AuAlSiSe4 [I-4] by HSE -> formation enthalpy -0.56 eV atom⁻¹